DFT results

BaO in P6₃/mmc, no. 194, external pressure of 2 GPa | r2SCAN | lowest Γ-point phonon frequency excluding acoustic modes (imaginary reported as negative): 71.83 cm⁻¹